Calculated properties

Task: estimate the r²SCAN result for Zr<sub>2</sub>V<sub>3</sub>Fe [R-3m].
Answer: site-resolved magnetic moment (V) 0.70 Bohr magnetons and site-resolved magnetic moment (Fe) -1.85 Bohr magnetons